1. RbLiCl₂ in Cmcm, neutral point defect Cl(Li), calculated in a cell of 48 atoms: r2SCAN0 (remark: doubtful) calculated maximum bandgap in the neighbourhood of the Fermi energy 4.158 eV
2. Cu3N in Pm-3m, F substituting for N, 1 in 8: r2SCAN meta-GGA calculated maximum bandgap in the neighbourhood of the Fermi energy 0.368 eV, calculated energy gap between occupied and unoccupied states 0.368 eV [experiment: undoped Cu3N (Pm-3m): band gap = 1.75 eV]
3. gold(I) chloride in I4₁/amd: GW (G₀W₀@r2SCAN) calculated maximum bandgap in the neighbourhood of the Fermi energy 3.510 eV, calculated energy gap between occupied and unoccupied states 3.510 eV
4. Ga₇AlP₄As₄ in P3m1, point defect Ge(As) (site 4 of 4), doped with 6.25% germanium: r2SCAN meta-GGA calculated maximum bandgap in the neighbourhood of the Fermi energy 0.941 eV, calculated energy gap between occupied and unoccupied states 0.000 eV
5. stannite-type copper zinc germanium selenide, point defect Cd(Zn), on 1 of 4 sublattice sites: optB88-vdW calculated maximum bandgap in the neighbourhood of the Fermi energy 0.326 eV, calculated energy gap between occupied and unoccupied states 0.000 eV [experiment: undoped Cu2ZnGeSe4 (phase not stated): band gap = 1.63 eV (direct)]
6. Pt3Rb2Se4 in Fmmm, substitutional K on the Rb site, 1 in 8: r2SCAN meta-GGA calculated maximum bandgap in the neighbourhood of the Fermi energy 1.249 eV, calculated energy gap between occupied and unoccupied states 1.249 eV
7. Al₂B₄N₅P in P1, point defect S(N) (site 2 of 3), on 1 of 15 sublattice sites: CAM-B3LYP (remark: doubtful: the run may have ended in a false, metastable or unconverged electronic or spin state) calculated maximum bandgap in the neighbourhood of the Fermi energy 2.552 eV, calculated energy gap between occupied and unoccupied states 0.000 eV, net spin magnetisation per cell 1 μB, max. atomic spin moment m_s 0.207 μB
8. Hf2TiGeO8 in P2/m, neutral O vacancy (next to 2 Hf and 1 Ti), 24-atom cell: v2-sregTM calculated maximum bandgap in the neighbourhood of the Fermi energy 1.785 eV, calculated energy gap between occupied and unoccupied states 0.461 eV